At the PBEsol level, tetragonal PbBiGaTe$_{4}$ in I-4m2, no. 119 shows a formation energy per atom of -0.1 eV atom⁻¹. At the PBE level, rhombohedral GaSbSeTe$_{2}$ in R3m, no. 160 (remark: doubtful: it includes the strain energy of another functional's geometry) shows a formation energy per atom of -0.2 eV atom⁻¹. According to PBE, tetragonal CSi$_{9}$ in I-4, no. 82 has a formation energy per atom of 0.1 eV atom⁻¹. At the r2SCAN level, orthorhombic Ba$_{2}$Zr$_{2}$Se$_{3}$Te$_{3}$ in Amm2, no. 38 (remark: doubtful: it includes the strain energy of another functional's geometry) shows a formation energy per atom of -1.6 eV atom⁻¹. At the PBE+D3(BJ) level, monoclinic Sn$_{3}$GeSi$_{2}$N$_{8}$ in Pm, no. 6 shows a formation energy per atom of -0.3 eV atom⁻¹. According to MACE-MPA-0 (machine-learned potential), orthorhombic HfVN$_{2}$ in Pmmn, no. 59 has a formation energy per atom of -1.3 eV atom⁻¹. According to PBEsol, tetragonal Pb$_{3}$SnSe$_{4}$ in P4/mmm, no. 123 has a formation energy per atom of -0.5 eV atom⁻¹. At the PBE+U level, triclinic KMnB$_{3}$O$_{6}$ in P-1, no. 2 shows a formation energy per atom of -2.7 eV atom⁻¹. According to rev-vdW-DF2, monoclinic ordered Zn$_{0.75}$Mg$_{0.25}$O in Cm, no. 8 has a formation energy per atom of -1.5 eV atom⁻¹. At the SevenNet-l3i5 (machine-learned potential) level, Zr3C in P6322 shows a formation energy per atom of -0.5 eV atom⁻¹. At the PET-MAD-S 1.6 (machine-learned potential) level, orthorhombic PNbSe$_{4}$ in Cmmm, no. 65 shows a formation energy per atom of -0.2 eV atom⁻¹. According to r2SCAN, La2ScAlO6 in P4/mmm has a formation energy per atom of -3.7 eV atom⁻¹. At the LDA level, HfZr3O8 in Pmm2 shows a formation energy per atom of -3.9 eV atom⁻¹. According to PBEsol, rhombohedral cadmium tin phosphide (CdSnP$_{2}$) in R3m, no. 160 has a formation energy per atom of 0.0 eV atom⁻¹. Measurements on CdSnP2 (I-42d) find a formation enthalpy of -89.8 kJ/mol, or -0.233 eV/atom. At the PBEsol level, BaPb3 in Pm-3m shows a formation energy per atom of -0.4 eV atom⁻¹. Measurements on BaPb3 (R-3m) find a formation enthalpy of -176 kJ/mol. At the PBEsol level, L12 LaTl3 in Pm-3m shows a formation energy per atom of -0.4 eV atom⁻¹. Experimentally, it has a formation enthalpy of -181 kJ/mol (AuCu3 type, 298 K, calorimetry). At the PBE level, monoclinic Rb$_{2}$TaNbO$_{6}$ in Pm, no. 6 (remark: doubtful: it includes the strain energy of another functional's geometry) shows a formation energy per atom of -2.5 eV atom⁻¹. At the PBEsol level, orthorhombic Na$_{6}$SiTe in Pmmm, no. 47 shows a formation energy per atom of -0.2 eV atom⁻¹. At the LDA level, monoclinic SnZnO$_{2}$ in P2$_{1}$/m, no. 11 shows a formation energy per atom of -1.5 eV atom⁻¹. At the PBE level, monoclinic Au$_{3}$Ag$_{2}$In$_{2}$Bi$_{3}$ in C2/m, no. 12 shows a formation energy per atom of 0.0 eV atom⁻¹. According to AM05, hexagonal iron arsenide (FeAs) in P6$_{3}$/mmc, no. 194 (started as wurtzite) (remark: not the ground state; doubtful: it includes the strain energy of another functional's geometry) has a formation energy per atom of 0.4 eV atom⁻¹. Experimentally, FeAs (westerveldite, Pnma) has a formation enthalpy of -43.51 kJ/mol (298.15 K). At the PBEsol level, tetragonal indium gallium aluminum nitride (InGaAl2N4) in P-42m shows a formation energy per atom of -0.8 eV atom⁻¹. At the SevenNet-0 (machine-learned potential) level, tetragonal CdSnSe$_{2}$ in P4mm, no. 99 (remark: doubtful: it includes the strain energy of another functional's geometry) shows a formation energy per atom of -0.3 eV atom⁻¹. According to PBE, WS3 in Imma has a formation energy per atom of -0.4 eV atom⁻¹. According to PET-OMAD-S (machine-learned potential), tetragonal AuAgCu$_{2}$ in P4/mmm, no. 123 has a formation energy per atom of 0.0 eV atom⁻¹. At the PBE level, cubic CsAgMoS$_{4}$ in F-43m, no. 216 (remark: doubtful: it includes the strain energy of another functional's geometry) shows a formation energy per atom of -0.5 eV atom⁻¹. According to PBE, orthorhombic PtNi$_{3}$Ge$_{2}$Si$_{2}$ in Amm2, no. 38 has a formation energy per atom of -0.3 eV atom⁻¹. According to PBEsol, tetragonal ordered In$_{0.25}$Ga$_{0.75}$Sb in P-4m2, no. 115 has a formation energy per atom of -0.1 eV atom⁻¹. At the PET-OMat-S (machine-learned potential) level, a two-dimensional (2D) nanosheet of chromium thiophosphate (CrPS$_{4}$) shows a formation energy per atom of -0.5 eV atom⁻¹. At the PBEsol level, Cd2Bi2O7 in C2/m (remark: doubtful: it relaxed to a cell whose proportions differ from the given one's by over 8%) shows a formation energy per atom of -0.8 eV atom⁻¹. According to revTPSS, tetragonal ordered ZnS$_{0.6}$Se$_{0.4}$ in I-4m2, no. 119 (remark: doubtful: it includes the strain energy of another functional's geometry) has a formation energy per atom of -0.7 eV atom⁻¹. At the MACE-MPA-0 (machine-learned potential) level, GaAlO3 in R-3c shows a formation energy per atom of -2.5 eV atom⁻¹.